Compound & Space group & Method & Result \\
\hline
hexagonal Co$_{2}$SbTe & P-6m2 & r²SCAN & calculated band gap 0.00 eV \\
monoclinic AlRh$_{2}$Sr$_{2}$ & C2/c & r²SCAN & permittivity at 633 nm (ε1) 0.85; permittivity at 633 nm (ε2) 17 \\
Ca2In3 & Fdd2 & r²SCAN & width of hyperbolic range 0.00 eV; mean interband ε2 from 800 to 2500 nm 46 \\
tetragonal GaZn$_{2}$Ti$_{9}$ & P4/mmm & r²SCAN & volume 16.1 Å³ per atom \\
rhombohedral Cr$_{3}$GaZn$_{2}$Te$_{8}$ & R-3m & r²SCAN+rVV10 & largest spin moment within a sphere 3.12 μB \\
monoclinic V$_{8}$CN$_{2}$ & C2/m & r²SCAN & reflectance (450 nm) 56 %; reflectance (550 nm) 57 %; reflectance (633 nm) 56 %; reflectance (650 nm) 56 % \\
trigonal RhMgF$_{6}$ & P312 & r²SCAN & largest spin moment within a sphere 0.57 μB \\
monoclinic PtRh$_{2}$B$_{2}$ & Cc & r²SCAN & unscreened plasma energy of free electrons 3.14 eV; least unscreened plasma energy over polarisations 3.00 eV; lowest plasmon 23.26 eV; sunlight absorbed by an opaque piece 45 %; daylight through a 10 nm film 32 %; width of hyperbolic range 0.00 eV \\
hexagonal PtPd$_{2}$Mg$_{3}$Y$_{3}$ & P-62m & r²SCAN & bulk modulus 80 GPa \\
tetragonal TaZrScO$_{6}$ & P4$_{2}$nm & r²SCAN & volume 12.2 Å³ per atom \\
tetragonal CoGdC & P4$_{2}$/mmc & r²SCAN & quadrupole coupling size (Co) 86.0 MHz; highest NQR line (Co) 18.4 MHz; field gradient Vzz (C) -2.64 ×10²¹ V/m²; field gradient's asymmetry (C) 0.06 \\
monoclinic C$_{14}$H$_{14}$ClN$_{3}$O$_{2}$ & P2$_{1}$ & r²SCAN+rVV10 & field gradient Vzz (Cl) 34.7 ×10²¹ V/m²; field gradient's asymmetry (Cl) 0.12; quadrupole coupling size (Cl) 68.6 MHz; highest NQR line (Cl) 34.4 MHz \\
Ni3Pt & Cmcm & r²SCAN & elastic constant (C44) 21.7 GPa; elastic constant (C55) 66.6 GPa; elastic constant (C66) 107 GPa \\
triclinic OsTl$_{6}$F$_{12}$ & P-1 & r²SCAN & mean Bader charge (Tl) 1.03 e; mean Bader charge (Os) 2.38 e; mean Bader charge (F) -0.71 e \\
orthorhombic copper tetracyanonickelate (CuNi(CN)$_{4}$) & Cmcm & r²SCAN+rVV10 shifted to the HSE06 gap & onset of direct absorption at 1 per μm 3.86 eV; calculated onset above band gap 0.03 eV; onset of direct absorption at 10 per μm 4.90 eV; direct absorption at 589 nm 0.00 per μm; efficiency of an ideal solar cell 0.5 μm thick by direct absorption 0.1 % \\
alpha-BiSeO$_{3}$Cl & - & r²SCAN & mean Bader basin volume (Bi) 19.4 Å³; mean Bader basin volume (Se) 16.2 Å³; mean Bader basin volume (Cl) 30.5 Å³; mean Bader basin volume (O) 15.3 Å³ \\
triclinic MnP$_{2}$O$_{7}$ & P-1 & r²SCAN+U & mean Bader charge (Mn) 2.17 e; mean Bader charge (P) 3.91 e; mean Bader charge (O) -1.43 e \\
monoclinic Au$_{2}$PtPdBa$_{8}$ & P2/m & r²SCAN & volume 46.7 Å³ per atom \\
triclinic Ti$_{8}$Gd$_{7}$O$_{26}$ & P1 & r²SCAN+U & elastic constant (C24) -22.8 GPa; elastic constant (C25) 6.2 GPa; elastic constant (C26) -4.1 GPa; elastic constant (C34) -17.7 GPa; elastic constant (C35) 2.3 GPa; elastic constant (C36) -0.7 GPa \\
cubic Au$_{4}$LaCa$_{3}$ & Im-3m & r²SCAN & reflectance (450 nm) 32 %; reflectance (550 nm) 68 %; reflectance (633 nm) 67 %; reflectance (650 nm) 64 % \\
Tl2In2CrCl6 & C2/m & r²SCAN+U+rVV10 & volume 30.2 Å³ per atom \\
tetragonal HgMgSe$_{2}$ & P-4m2 & r²SCAN+SOC & valence split off energy 0.32 eV; valence spin splitting 5 meV; valence spin splitting coefficient α 0.32 eV Å; conduction spin splitting 0.00 meV; conduction spin splitting coefficient α 0.11 eV Å \\
triclinic cobalt pyrophosphate (Co$_{2}$P$_{2}$O$_{7}$) & P-1 & r²SCAN+U & electron density of states mass 16 m_e; effective density of conduction states at 300 K 1.6e+21 per cm³; distance to the next conduction band of its spin 0.00 eV; hole mass 7.8 m_e; hole density of states mass 10 m_e; effective density of valence states at 300 K 8.1e+20 per cm³ \\
Ba2AuZn3In4 & P-4m2 & r²SCAN & width of hyperbolic range 0.00 eV; mean interband ε2 from 800 to 2500 nm 28 \\